Calculated properties

hydroxylated monoclinic HfO2(-111) surface (2.3 terminal OH/nm², 2.3 bridging OH/nm²), surface Hf atom (bonded to 6 O, and to N of the adsorbate; 1.5 Å below the adsorbate-free surface's top heavy atom; one of 2 alike) beside intact adsorbed Sn(NMe2)4, coverage 0.76 per nm²
functional: r²SCAN ΔSCF on r²SCAN+rVV10 geometries
remark: its lab check passed, but had no case like this; its calibration, in a metal, may not carry over; at best metastable, as a reacted form is lower; less sure for a transition metal in a compound
Hf 4f7/2 BE (vs. E_vac of the adsorbate-free surface, one-point calibration to experiment): 21.30 eV